At the RPBE//rev-vdW-DF2 level, the surface step RuO(acac)* → RuO* + acac* on the Ru(10-15) surface (acac: acetylacetonate) shows an activation barrier from the adsorbed reactant of 0.78 eV. According to rev-vdW-DF2, the reaction Ti(cyclo[CCHCHCHCHCH])* → Ti* + cyclo[CCHCHCHCHCH]* on Si-terminated C54-TiSi2(111) (remark: this method missed its lab check; only an estimate, as no saddle converged) has an activation barrier from the adsorbed reactant of 1.08 eV. According to optB88-vdW//rev-vdW-DF2, the reaction Al(CH3CH(CH2)CH3)(CH2CHCH2)* → Al(CH3CH(CH2)CH3)* + CH2CHCH2* on Al/Ir-terminated IrAl(110) (remark: the same calculation in rev-vdW-DF2 missed its lab check) has an activation barrier from the adsorbed reactant of 0.29 eV. According to r²SCAN+rVV10//rev-vdW-DF2, the SiI* → I* + Si* step on silicon-terminated CoSi₂(111) (remark: the same calculation in rev-vdW-DF2 missed its lab check) has an activation barrier from the adsorbed reactant of 0.73 eV. According to RPBE//rev-vdW-DF2, the reaction MoBr* → Mo* + Br* on Si-terminated tetragonal MoSi2(112) precovered with 7.3 Si per nm² (slab cell with a surface area of 1.24 nm²) (remark: the search may have missed a lower arrangement of the layer; only an estimate, as no saddle converged) has an activation barrier from the adsorbed reactant of 0.43 eV and an energy of the transition state less that on the clean surface, both relative to the gas of -0.24 eV. According to optB88-vdW//rev-vdW-DF2, N₂H₄(ads) → 2 NH₂(ads) on Mo(110) with 8.0 preadsorbed O atoms per nm² (slab cell with a surface area of 1.12 nm²) (remark: the same calculation in rev-vdW-DF2 missed its lab check on clean surfaces' barriers) has an activation barrier from the adsorbed reactant of 0.54 eV, a reverse activation barrier from the separately adsorbed products of 2.71 eV and an energy of the transition state less that on the clean surface, both relative to the gas of 0.23 eV. According to optB88-vdW//rev-vdW-DF2, the loss of one H atom from adsorbed (CH₃)₃CNH₂ to the Cu(111) surface, leaving CH₃C(CH₂)(CH₃)NH₂* and H* (remark: the same calculation in rev-vdW-DF2 missed its lab check) has an activation barrier from the adsorbed reactant of 1.58 eV and an energy of the transition state relative to the gas-phase reactant of 0.59 eV. At the rev-vdW-DF2 level, Ti(NH₃)Cl₂* dissociation to Ti(NH₂)Cl₂* + H* on the TiN(100) surface exposing both N and Ti (remark: this method missed its lab check) shows an activation barrier from the adsorbed reactant of 0.67 eV.